Computed values

cubic yttrium sesquioxide, O–O complex (O_i–O_i), q = 0
functional: r2SCAN
net Bader charge of one yttrium atom located 2.5 Å from the centre of the defect: 2.21 e
net Bader charge of one oxygen atom located 3.2 Å from the centre of the defect: -1.46 e
net Bader charge of one yttrium atom located 3.4 Å from the centre of the defect: 2.19 e
net Bader charge of one oxygen atom located 3.7 Å from the centre of the defect: -1.45 e
average Bader charge of 2 O atoms 3.8 Å from the defect center: -1.45 e
net Bader charge of one yttrium atom located 3.8 Å from the centre of the defect: 2.21 e